First-principles data

EuHfO6P (Fmm2, No. 42) was studied in DFT (r2SCAN) (remark: the magnetic order is undecided), where its magnetization M equals 0.67 μ_B/atom.
half-Heusler BiLuPd (F-43m, No. 216) was studied in r2SCAN+rVV10, where its magnetization M equals 0.00 μ_B/atom.
Within DFT (r2SCAN), MoO8V2 (Cm, No. 8) is found to have a magnetization M of 0.00 μ_B/atom.
BFeNdRh3 (P6/mmm, No. 191) was studied in DFT (r2SCAN) (remark: 4f moments left out), where its magnetization M equals 0.65 μ_B/atom.